Computed values

Task: estimate the r2SCAN result for a 2D form of S8 Sn3 Ti1 (lattice fixed to that of ZrSn₃S₈).
Answer: mean NN distance 2.534 Å, height difference Δz between the highest and lowest atoms 2.910 Å and mean bond length between the Ti site and its 6 nearest neighbours 2.483 Å

Task: estimate the PBEsol result for Ga4SbAs3 (P-43m) (on the lattice of In4SbAs3).
Answer: mean NN distance 2.673 Å and mean bond length between the Ga site and its 4 nearest neighbours 2.686 Å

Task: estimate the r2SCAN result for C5 Ta1 Ti4 (R3̄m) (ε = +3% along [0001], all other strain components zero).
Answer: mean NN distance 2.196 Å, minimum first-shell coordination distance d_min of Ti 2.180 Å and longest Ti–X distance (X = first-shell neighbor) 2.222 Å

Task: estimate the r2SCAN+D3(BJ) result for Al1 B2 N2 P1 (Cm) ((001)-plane biaxial strain: +1%, cell clamped out of plane).
Answer: mean NN distance 1.622 Å, minimum first-shell coordination distance d_min of P 1.815 Å and longest P–X distance (X = first-shell neighbor) 2.041 Å

Q: What does PBE+D3(BJ) give for ordered InTe₀.₂₅Se₀.₂₅S₀.₅ (R3m) (under +3.38% shear between [11̄00] and [0001])?
A: The mean NN distance is 2.649 Å, the minimum first-shell coordination distance d_min of In is 2.574 Å and the longest In–X distance (X = first-shell neighbor) is 2.799 Å.

Task: estimate the PBEsol result for a 2D form of Sb2 Se3 (isotropic in-plane strain of +4%).
Answer: mean NN distance 2.686 Å, height difference Δz between the highest and lowest atoms 5.617 Å, minimum first-shell coordination distance d_min of Sb 2.589 Å and longest Sb–X distance (X = first-shell neighbor) 3.082 Å

Q: What does PBE give for ordered Cd₀.₄Zn₀.₆Se₀.₈Te₀.₂ (Imm2) ((001)-plane biaxial strain: +3%, cell clamped out of plane)?
A: The mean NN distance is 2.627 Å, the minimum first-shell coordination distance d_min of Cd is 2.718 Å and the longest Cd–X distance (X = first-shell neighbor) is 2.861 Å.

Q: What does PBEsol give for Ge4 Ni3 Ru1 (Pm) (ε = +3.6% along [001], all other strain components zero)?
A: The mean NN distance is 2.385 Å, the minimum first-shell coordination distance d_min of Ni is 2.358 Å and the longest Ni–X distance (X = first-shell neighbor) is 2.938 Å.

Task: estimate the PBEsol result for Co2 Fe5 Ni3 (P2/m) (ε = +2% along [010], all other strain components zero).
Answer: mean NN distance 2.477 Å, minimum first-shell coordination distance d_min of Co 2.478 Å and longest Co–X distance (X = first-shell neighbor) 2.531 Å

Q: What does PBEsol give for a 2D form of Al1 B1 Sb2?
A: The mean NN distance is 2.256 Å, the height difference Δz between the highest and lowest atoms is 0.000 Å, the a-axis lattice constant is 3.989 Å, the lattice parameter b is 7.187 Å and the mean first-shell distance ⟨R⟩ for the Sb site is 2.201 Å.

Task: estimate the PBE result for K4Sb2O5 (Amm2) (-3.6% uniaxial strain along [001], other dimensions held).
Answer: mean NN distance 2.234 Å, minimum first-shell coordination distance d_min of K 2.650 Å and longest K–X distance (X = first-shell neighbor) 2.909 Å

Task: estimate the rev-vdW-DF2 result for ordered Sn₀.₅Ge₀.₅S₀.₂₅Se₀.₇₅ (Pm) (under +5.4% shear between [010] and [001]).
Answer: mean NN distance 2.636 Å, minimum first-shell coordination distance d_min of Se 2.574 Å and longest Se–X distance (X = first-shell neighbor) 2.805 Å